With EAM (force field), we obtain for intermetallic ZrAuAg$_2$ in I$\bar{4}$m2 (remark: doubtful: it relaxed to a cell whose proportions differ from the given one's by over 8%) a Hill shear modulus of 23.94 GPa, an E$_{VRH}$ of 67.24 GPa, an elastic constant C$_{11}$ of 130.8 GPa, an elastic constant C$_{12}$ of 99.17 GPa, an elastic constant C$_{13}$ of 119.2 GPa and an elastic constant C$_{33}$ of 142.6 GPa.